First-principles data

PBEsol+DMFT run on Fe2Pt2Ni3 [Cmmm], +1% uniaxial strain along [100], other dimensions held finished: theoretical band gap Eg = 0.00 eV
HSE06 hybrid DFT run on In5AlAs2P4 [P1], +0.5% biaxial strain in the (010) plane finished: theoretical band gap Eg = 1.45 eV
DFT (PBEsol) run on Ni2GeSi [P21/m], +2% biaxial strain in the (001) plane finished: theoretical band gap Eg = 0.00 eV
DFT (PBEsol) run on ErPdAs2 [P4/nmm], on the lattice of UPdAs2 finished: theoretical band gap Eg = 0.00 eV
HSE06 hybrid DFT run on In3AlP2Sb2 [P-4m2] finished: theoretical band gap Eg = 0.82 eV
HSE12 run on Sn4B2TeSe [P-6m2], on the lattice of Sn4C2TeSe finished: theoretical band gap Eg = 0.00 eV
DFT (PBEsol) run on KScS2 [C2] finished: theoretical band gap Eg = 2.58 eV
GW (G₀W₀@PBEsol) run on Rb2TeBr2Cl2I2 [C2/m] finished: theoretical band gap Eg = 3.35 eV